Simulation summary

crystal, system, theory, remark, result
Al(CH3)2Cl(ads) → Al(CH3)2(ads) + Cl(ads) on Me-amd-precovered (2.5 nm⁻²) Al/Sc-terminated Al3Sc(111), "2.03 nm² cell, Me-amd: N,N'-dimethylacetamidinate", harmonic transition-state theory on rev-vdW-DF2, "this method missed its lab check on clean surfaces' barriers; may be too fast, as any rise to the separated fragments isn't counted", "log10 of the forward rate constant in s⁻¹ (200 °C) 9.3; log10 of the forward rate constant in s⁻¹ (300 °C) 9.8; log10 of the forward rate constant in s⁻¹ (400 °C) 10.2; log10 of the reaction probability per collision from the gas (300 °C, if the layer doesn't block it) 0.0"
decomposition of CH3CCH* to CH3CC* + H* over Al/Ni-terminated NiAl(110) in the presence of coadsorbed Al(CH3) (5.3 nm⁻²), 0.94 nm² cell, harmonic transition-state theory on optB88-vdW//rev-vdW-DF2, "the same calculation in rev-vdW-DF2 missed its lab check on clean surfaces' barriers; the layer rearranges into a higher form than its reference, and a lower one may exist", "log10 of the forward rate constant in s⁻¹ (200 °C) -3.7; log10 of the forward rate constant in s⁻¹ (300 °C) -0.5; log10 of the forward rate constant in s⁻¹ (400 °C) 1.8; log10 of the backward rate constant in s⁻¹ (300 °C, per site at unit coverages) 2.1"
the reaction AlH2(hfac)* → AlH(hfac)* + H* on Al/Cu-terminated η2-CuAl(001) (axes b < c < a), hfac: hexafluoroacetylacetonate, harmonic transition-state theory on rev-vdW-DF2, this method missed its lab check on barriers, "log10 of the forward rate constant in s⁻¹ (200 °C) 7.3; log10 of the forward rate constant in s⁻¹ (300 °C) 8.4; log10 of the forward rate constant in s⁻¹ (400 °C) 9.1; log10 of the backward rate constant in s⁻¹ (300 °C, per site at unit coverages) 8.6; log10 of the reaction probability per collision from the gas (300 °C) 0.0"
reaction Ir(cod)(Cp)* → Ir(Cp)* + cod* on Ir(211) precovered with 7.7 NH per nm², "1.82 nm² cell, cod: 1,5-cyclooctadiene", harmonic transition-state theory on rev-vdW-DF2, "this method missed its lab check on clean surfaces' barriers; an adsorbate's ring lies on the surface, and has nearly left its metal; DFT didn't follow the whole path; may be too fast, as any rise to the separated fragments isn't counted", log10 of the forward rate constant in s⁻¹ (200 °C) -10.2; log10 of the forward rate constant in s⁻¹ (300 °C) -5.7; log10 of the forward rate constant in s⁻¹ (400 °C) -2.5